First-principles data

Q: What does EAM (force field) give for TiCoNi2 in P4/mmm ((001) in-plane biaxial strain of +2%)?
A: The average volume per atom is 12.5 Å³ per atom.

Q: What does PET-MAD-S 1.6 (machine-learned potential) give for YPdGeSi in Cmcm?
A: The average volume per atom is 18.5 Å³ per atom.